DFT results

With r2SCAN, we obtain for CuAg$_{9}$ (space group No. 47) a bare conduction-electron plasma energy E$_{p}$ of 8.93 eV, a minimum unscreened plasma energy over polarizations of 8.83 eV, a lowest-energy plasmon of 7.19 eV, a Q$_{LSP}$ (−ε′/ε″) at 633 nm of 12, a solar-weighted absorptance of an optically thick sample of 9 % and a daylight transmittance of a 10 nm film of 59 %.
Calculations on CaGa (space group I4/mmm) with r2SCAN yield a bare conduction-electron plasma energy E$_{p}$ of 3.72 eV, a minimum unscreened plasma energy over polarizations of 3.25 eV, a lowest-energy plasmon of 12.59 eV, a Q$_{LSP}$ (−ε′/ε″) at 633 nm of 0.47, a solar-weighted absorptance of an optically thick sample of 41 % and a daylight transmittance of a 10 nm film of 28 %.
With r2SCAN, we obtain for Ca2Ir2Sn3 (space group C2/m) a bare conduction-electron plasma energy E$_{p}$ of 3.90 eV, a minimum unscreened plasma energy over polarizations of 3.37 eV, a lowest-energy plasmon of 14.15 eV, a solar-weighted absorptance of an optically thick sample of 50 %, a daylight transmittance of a 10 nm film of 31 % and a width of the energy range where the principal components of Re ε differ in sign of 0.00 eV.
With r2SCAN, we obtain for Zr6PdC4 (space group Cmcm) a bare conduction-electron plasma energy E$_{p}$ of 2.71 eV, a minimum unscreened plasma energy over polarizations of 1.65 eV, a lowest-energy plasmon of 16.07 eV, a solar-weighted absorptance of an optically thick sample of 48 %, a daylight transmittance of a 10 nm film of 34 % and a width of the energy range where the principal components of Re ε differ in sign of 0.00 eV.
Calculations on ScZrTe4 (space group P2/m) with r2SCAN+rVV10 yield a bare conduction-electron plasma energy E$_{p}$ of 3.31 eV, a minimum unscreened plasma energy over polarizations of 2.66 eV, a lowest-energy plasmon of 16.83 eV, a solar-weighted absorptance of an optically thick sample of 59 %, a daylight transmittance of a 10 nm film of 45 % and a width of the energy range where the principal components of Re ε differ in sign of 0.00 eV.
Calculations on Ca$_{5}$Ni$_{9}$P$_{7}$ (space group No. 174) with r2SCAN yield a bare conduction-electron plasma energy E$_{p}$ of 1.57 eV, a minimum unscreened plasma energy over polarizations of 1.09 eV, a lowest-energy plasmon of 16.95 eV, a solar-weighted absorptance of an optically thick sample of 52 %, a daylight transmittance of a 10 nm film of 34 % and a width of the energy range where the principal components of Re ε differ in sign of 0.00 eV.
With r2SCAN, we obtain for La$_{2}$Ni$_{2}$Ag (space group No. 127) a bare conduction-electron plasma energy E$_{p}$ of 3.33 eV, a minimum unscreened plasma energy over polarizations of 3.28 eV, a lowest-energy plasmon of 10.97 eV, a Q$_{LSP}$ (−ε′/ε″) at 633 nm of 0.32, a solar-weighted absorptance of an optically thick sample of 38 % and a daylight transmittance of a 10 nm film of 25 %.
Calculations on Ba$_{2}$Pd$_{4}$Si$_{3}$ (space group No. 64) with r2SCAN yield a bare conduction-electron plasma energy E$_{p}$ of 3.00 eV, a minimum unscreened plasma energy over polarizations of 1.91 eV, a lowest-energy plasmon of 12.73 eV, a Q$_{LSP}$ (−ε′/ε″) at 633 nm of 0.06, a solar-weighted absorptance of an optically thick sample of 46 % and a daylight transmittance of a 10 nm film of 30 %.
With r2SCAN, we obtain for MgPdZn$_{3}$ (space group No. 11) a bare conduction-electron plasma energy E$_{p}$ of 5.04 eV, a minimum unscreened plasma energy over polarizations of 4.15 eV, a lowest-energy plasmon of 11.94 eV, a Q$_{LSP}$ (−ε′/ε″) at 633 nm of 1.0, a solar-weighted absorptance of an optically thick sample of 27 % and a daylight transmittance of a 10 nm film of 25 %.
With r2SCAN, we obtain for SrSi (strontium monosilicide) (space group No. 62) a bare conduction-electron plasma energy E$_{p}$ of 1.95 eV, a minimum unscreened plasma energy over polarizations of 1.42 eV, a lowest-energy plasmon of 11.86 eV, an interband absorption edge of 0.34 eV, a solar-weighted absorptance of an optically thick sample of 63 % and a daylight transmittance of a 10 nm film of 33 %.
With r2SCAN, we obtain for Ca$_{3}$Cu$_{2}$Sb$_{3}$ (space group No. 63) a bare conduction-electron plasma energy E$_{p}$ of 2.52 eV, a minimum unscreened plasma energy over polarizations of 2.25 eV, a lowest-energy plasmon of 13.33 eV, a solar-weighted absorptance of an optically thick sample of 60 %, a daylight transmittance of a 10 nm film of 36 % and a width of the energy range where the principal components of Re ε differ in sign of 0.00 eV.
With r2SCAN+rVV10, we obtain for TlSe-type InGaSe$_{2}$ a bare conduction-electron plasma energy E$_{p}$ of 1.68 eV, a minimum unscreened plasma energy over polarizations of 1.34 eV, a lowest-energy plasmon of 14.64 eV, a solar-weighted absorptance of an optically thick sample of 68 %, a daylight transmittance of a 10 nm film of 54 % and a width of the energy range where the principal components of Re ε differ in sign of 0.00 eV.
With r2SCAN, we obtain for NiPtCuIn (space group F-43m) a bare conduction-electron plasma energy E$_{p}$ of 6.28 eV, a lowest-energy plasmon of 13.02 eV, a Q$_{LSP}$ (−ε′/ε″) at 633 nm of 0.32, a solar-weighted absorptance of an optically thick sample of 36 %, a daylight transmittance of a 10 nm film of 29 % and a mean interband ε″ (800–2500 nm) of 17.
Calculations on Hf2InAl (space group P4/mmm) with r2SCAN yield a bare conduction-electron plasma energy E$_{p}$ of 5.43 eV, a minimum unscreened plasma energy over polarizations of 4.69 eV, a lowest-energy plasmon of 15.84 eV, a solar-weighted absorptance of an optically thick sample of 45 %, a daylight transmittance of a 10 nm film of 27 % and a width of the energy range where the principal components of Re ε differ in sign of 0.00 eV.
Calculations on Nb$_{6}$MoRu$_{5}$ (space group No. 71) with r2SCAN yield a bare conduction-electron plasma energy E$_{p}$ of 3.84 eV, a minimum unscreened plasma energy over polarizations of 3.34 eV, a lowest-energy plasmon of 10.58 eV, a solar-weighted absorptance of an optically thick sample of 37 %, a daylight transmittance of a 10 nm film of 11 % and a width of the energy range where the principal components of Re ε differ in sign of 0.00 eV.
With r2SCAN, we obtain for ScCoSi$_{3}$ (space group No. 107) a bare conduction-electron plasma energy E$_{p}$ of 4.05 eV, a minimum unscreened plasma energy over polarizations of 3.44 eV, a lowest-energy plasmon of 18.22 eV, a Q$_{LSP}$ (−ε′/ε″) at 633 nm of 0.02, a solar-weighted absorptance of an optically thick sample of 41 % and a daylight transmittance of a 10 nm film of 17 %.